Computed values

Formula	Case	Method	Remark	Result
the gas-phase protolysis WO(NH2)3F + NH3 → WO(NH2)4 + HF	-	CCSD(T)//ωB97X-D3(BJ)	the same calculation in ωB97M-V missed its lab check on transition metals' reaction enthalpies	molar reaction enthalpy ΔrH at T = 298 K 108.9 kJ mol⁻¹
amorphous In-Ga-Zn-O (In:Ga:Zn = 3:2:1)	O atom (bonded to 1 Ga and 3 Zn at 1.85 to 2.17 Å), non-defective cell, melt-quench realization 6	DFT (r2SCAN)	such values missed their lab check; a learned potential made the glass	C_Q(¹⁷O) 3.72 MHz; EFG asymmetry parameter η 0.85
clean (111)-oriented copper surface	one impact of a neutral 50 eV Ar atom, incident axis tilted 30° from the surface normal, two top-layer Cu atoms 0.44 and 1.77 Å off axis, slab T = 0 K	r2SCAN+rVV10 on r2SCAN geometries	not checked against measurements; one trajectory, not a mean	energy of the relaxed post-impact slab and all outgoing species at rest, relative to the initial slab plus the isolated projectile 1.91 eV
amorphous Ga-Zn-O with Ga:Zn = 1:5	Zn atom (bonded to 3 O; to 4 O without the defect; 2.29 Å from the defect) at an O vacancy (charge +2; the missing O was bonded to 1 Ga and 2 Zn; nearest metals Zn at 2.2 Å, Zn at 2.3 Å, Ga at 2.7 Å, Ga at 3.1 Å and Zn at 3.3 Å)	LAK on r2SCAN geometries	such values missed their lab check; a learned potential made the glass; includes a lasting rearrangement of the glass	⁶⁷Zn quadrupolar coupling constant C_Q 54.6 MHz